Task: estimate the r2SCAN result for Cu2ZnSnSe2S2 (Fmm2).
Answer: formation energy from the elements -0.52 eV atom⁻¹

Q: What does r2SCAN give for Ta₂W₁₅In₂Sb (Amm2)?
A: The formation energy from the elements is 0.03 eV atom⁻¹.

Q: What does r2SCAN give for K₄Zn₂OS₃ (Cm)?
A: The formation energy from the elements is -1.30 eV atom⁻¹.

Q: What does HSEsol give for Cd2ScTaO6 (P-31c)?
A: The formation energy from the elements is -2.45 eV atom⁻¹.